We ran r2SCAN meta-GGA on Dy2S3 (space group R-3) and found that its formation energy is -2.39 eV per atom.
We ran r2SCAN+D4 on RhIr$_{2}$Te$_{3}$Cl$_{3}$ (space group Cmc2$_{1}$, no. 36) and found that its formation energy is -0.54 eV per atom.
In experiments on MnFe2O4 (Fd-3m), the formation enthalpy is -1229 kJ/mol (298 K). When MnFe$_{2}$O$_{4}$ (space group R3m, no. 160) is calculated with HSE06 hybrid DFT, the formation energy is -1.82 eV per atom.
When TaFe$_{6}$Ge$_{6}$ (space group P6/mmm, no. 191) is calculated with DFT (PBE), the formation energy is -0.14 eV per atom.
When Li$_{2}$MnBr$_{6}$ (space group R$\bar{3}$, no. 148) is calculated with r2SCAN+rVV10, the formation energy is -1.20 eV per atom.
When Ni4Be3H (space group I-4m2) is calculated with r2SCAN meta-GGA, the formation energy is -0.34 eV per atom.
We ran r2SCANh on BaSrNH (space group R3m, no. 160) and found that its formation energy is -0.70 eV per atom.
We ran r2SCAN meta-GGA on ZrIrB (space group Pnma, no. 62) and found that its formation energy is -0.83 eV per atom.
We ran DFT (PBE) on Ta2ReRuSb2 (space group I-42d) and found that its formation energy is -0.08 eV per atom.
We ran r2SCAN meta-GGA on NaCuF$_{6}$ (space group R$\bar{3}$, no. 148) and found that its formation energy is -1.55 eV per atom.
We ran r2SCAN meta-GGA on Rb$_{2}$TeS$_{2}$ (space group C2/c, no. 15) and found that its formation energy is -0.96 eV per atom.
We ran r2SCAN meta-GGA on NaMn$_{2}$AcO$_{6}$ (space group Fm$\bar{3}$m, no. 225) and found that its formation energy is -2.46 eV per atom.
When Na$_{3}$Cr$_{5}$O$_{8}$ (space group P6$_{3}$/mmc, no. 194) is calculated with r2SCAN+U, the formation energy is -2.17 eV per atom.
We ran r2SCAN meta-GGA on LiScFe$_{2}$Ge$_{2}$ (space group Pmn2$_{1}$, no. 31) and found that its formation energy is -0.33 eV per atom.
We ran r2SCAN+rVV10 on Bi$_{3}$O$_{4}$I (space group P4/mmm, no. 123) and found that its formation energy is -1.28 eV per atom.
We ran r2SCAN+D4 on (As$_{4}$S$_{6}$)(AsCl$_{3}$)(SCl$_{4}$) (space group P1, no. 1) and found that its formation energy is -0.30 eV per atom.